First-principles data

At the r²SCAN+SOC level, Au3In2Sn [R32] shows a heat of formation of -0.1 eV/atom.
According to DFT-PBEsol, Mg2BiSbO6 [R-3] has a min. optical phonon freq. at Γ (imag. as negative) of 100.1 1/cm, a mean electronic dielectric constant ε∞ of 4.722, a polarization-averaged long-wavelength refractive index of 2.173 and a birefringence n∥ − n⊥ relative to the optic axis of -0.061.
At the DFT-r2SCAN level, Y2NiAg [Amm2] shows a min. optical phonon freq. at Γ (imag. as negative) of 97.04 1/cm.
According to DFT-PBEsol, LaLuSbTe [R3m] has a θD^el of 220.7 K.
At the DFT-PBEsol level, Sc3HfZr2Ni6 [C2/m] (-1% biaxial strain in the (001) plane) shows a min. optical phonon freq. at Γ (imag. as negative) of 22.39 1/cm.
According to DFT-HSE06, KNaTa2O6 [Fm-3m] (-1.5% biaxial strain in the (001) plane) has an average volume per atom of 12 Å³ per atom.
At the DFT-PBEsol level, Y3Co2Ga [P4/mmm] shows an incompressibility of 83 GPa.
According to PET-OMat-S (machine-learned potential), YPd5Te [P4/mmm] has a second-order elastic constant C44 of 47.17 GPa, a Poisson's ratio νH in the Hill approximation of 0.360, a polycrystalline longitudinal sound velocity of 4.105 km s⁻¹, a polycrystalline shear wave velocity of 1.919 km s⁻¹ and a θD^el of 242.5 K.
According to DFT-r2SCAN, ScNi5Al4 [P4/mmm] has a heat of formation of -0.6 eV/atom.
At the DFT-r2SCAN level, Nb4VCN4 [P-6m2] shows an average volume per atom of 11 Å³ per atom.
At the DFT-r2SCAN level, In2Ga4AlP7 [Imm2] (+2% uniaxial strain along [100]) (remark: without LO-TO splitting) shows a top zone-centre optical mode of 444 1/cm.
According to BEEF-vdW, Ti2S4Br3Cl [P1] (on the lattice of Hf2S4Br3Cl) has a calculated Eg of 0.9 eV.